DFT results

r2SCAN meta-GGA gives Cl bound to the Si vacancy in iridium monosilicide (space group Pnma) (Cl with 6 Ir and 2 Si neighbors) a minimum Cl-Ir distance of 2.42 Å, a minimum Cl-Si distance of 2.92 Å and a Cl–vacancy distance (vacancy on the nearest ideal Si site) of 0.17 Å.